Formula; Space group; Case; Method; Lowest optical-branch frequency at the BZ center (negative for an imaginary mode) [1/cm]
trigonal ordered CdS0.75Te0.25; P3m1; biaxially strained by -3.6% in the (0001) plane, cell otherwise fixed; r2SCAN meta-GGA; 14.44
NbSi3C4; P3m1; -; PET-OMat-S (machine-learned potential); 100.5